Computed values

1. MgRuAl (#38): HSE06 lowest optical phonon at the zone centre (negative if imaginary) 88.33 cm⁻¹
2. La2FeIr4Sn3 (#115): PET-OMat-S (machine-learned potential) lowest optical phonon at the zone centre (negative if imaginary) 35.48 cm⁻¹
3. Ru2AgNiAl4 (#99): PBEsol lowest optical phonon at the zone centre (negative if imaginary) 75.65 cm⁻¹
4. Pb4ZnSe3Te2 (R-3m): PET-OMat-S (machine-learned potential) lowest optical phonon at the zone centre (negative if imaginary) -43.75 cm⁻¹
5. cubic antiperovskite Ba3SnO, uniaxial strain ε = +1.5% along [001]: MACE-MPA-0 (machine-learned potential) lowest optical phonon at the zone centre (negative if imaginary) 41.96 cm⁻¹
6. Mg3Hg2STe4 (R3m): PET-OMat-S (machine-learned potential) lowest optical phonon at the zone centre (negative if imaginary) 16.40 cm⁻¹
7. CsAuTeSe2 (#15): PBEsol lowest optical phonon at the zone centre (negative if imaginary) 15.31 cm⁻¹
8. In2Ge2O7 (#96), at the lattice parameters of Y2Ge2O7: r2SCAN lowest optical phonon at the zone centre (negative if imaginary) 51.85 cm⁻¹, mean electronic relative permittivity 4.050, long-wavelength refractive index (mean over directions) 2.012
9. ZrVCu2Sn4 (#99): PBEsol lowest optical phonon at the zone centre (negative if imaginary) 52.77 cm⁻¹
10. ZnInPTe (R3m): MACE-MPA-0+D3(BJ) (machine-learned potential) lowest optical phonon at the zone centre (negative if imaginary) 47.08 cm⁻¹
11. Na4NiO4 (#12): PET-OMat-S (machine-learned potential) lowest optical phonon at the zone centre (negative if imaginary) 113.2 cm⁻¹
12. C3Br3N3 (#15): HSE06+D3(BJ) lowest optical phonon at the zone centre (negative if imaginary) 13.86 cm⁻¹
13. Y2O2Te (#139): PBEsol lowest optical phonon at the zone centre (negative if imaginary) 72.00 cm⁻¹, mean electronic relative permittivity 7.212, long-wavelength refractive index (mean over directions) 2.686
14. Ni2Co3Cu3Al2 (#6): EAM (force field) lowest optical phonon at the zone centre (negative if imaginary) 62.65 cm⁻¹
15. Mg4LaGa3 (#123): PET-OMat-S (machine-learned potential) lowest optical phonon at the zone centre (negative if imaginary) 73.03 cm⁻¹
16. V2Fe (P-3m1): SOGGA11 lowest optical phonon at the zone centre (negative if imaginary) 226.2 cm⁻¹